Simulation summary

Al5NbNiRu5 (#119) by SevenNet-l3i5 (machine-learned potential) -> bulk modulus K 209 GPa
CsHSb (#12) by r2SCAN -> bulk modulus K 9 GPa
zinc metatitanate (#62) by HSE06 -> bulk modulus K 217 GPa
rock salt neptunium monophosphide by PBEsol -> bulk modulus K 104 GPa
VRuCoAg (Pmmm) by r2SCAN (remark: doubtful) -> bulk modulus K 168 GPa
LaMgPS (R-3m) by PBEsol -> bulk modulus K 65 GPa
Mo2N2RuSi (#99) by PET-OMat-S (machine-learned potential) -> bulk modulus K 258 GPa
TaWCo3Cu (R3m) by MACE-MPA-0 (machine-learned potential) -> bulk modulus K 231 GPa
GeSi2Sn3 (#20) by GFN1-xTB (tight binding) -> bulk modulus K 58 GPa
MnNb6Tl (#200) by PET-OMat-S (machine-learned potential) -> bulk modulus K 185 GPa
Cd6ZnS2Se5 (R3m) by PET-OMat-S (machine-learned potential) -> bulk modulus K 48 GPa
LaO6SbTa (#149), on the lattice of LaRuSbO6 by PBEsol -> bulk modulus K 162 GPa